First-principles data

When a gain peak (mostly the antisymmetric Si-O stretch of O bonded to two Si) in the infrared difference spectrum (after less before, reacting groups only, field normal to the surface, 20 cm-1 line width) of the step O-H* + SiH2I2 → O-SiH2I* + HI on α-cristobalite SiO2(101) with a single-silanol density of 4.9 nm⁻² (computational cell 1.6 nm² in area) is calculated with r2SCAN+rVV10 (remark: not checked against measurements; the product may have lower forms), the IR intensity gain per cell, expressed as a single line of equal peak height is 300 km/mol.
When a gain peak (mostly the scissor of NH2 bonded to two Si) in the infrared difference spectrum (after less before, reacting groups only, field normal to the surface, 20 cm-1 line width) of the step N-H* + MoF6 → N-MoF5* + HF on β-phase Si3N4 (0001) surface with areal densities of 6.0 NH2/nm² and 6.0 NH/nm² (computational cell 1.5 nm² in area) is calculated with r2SCAN+rVV10 (remark: not checked against measurements; the product may have lower forms), the IR intensity gain per cell, expressed as a single line of equal peak height is 22 km/mol.
When a gain peak (mostly the antisymmetric stretch of H bonded to Ge and Si) in the infrared difference spectrum (after less before, reacting groups only, field normal to the surface, 20 cm-1 line width) of the step Ge2H6(g) → Ge2H5* + H* (at neighbouring atoms of two dimers in one row (bare Si and bare Si)) on Si(001)-2×1 surface without adsorbates (computational cell 2.4 nm² in area) is calculated with r2SCAN+rVV10 (remark: not checked against measurements; this method's intensities are noisy on Si and Ge, and weak ones by twofold or more; the product may have lower forms), the IR intensity gain per cell, expressed as a single line of equal peak height is 210 km/mol.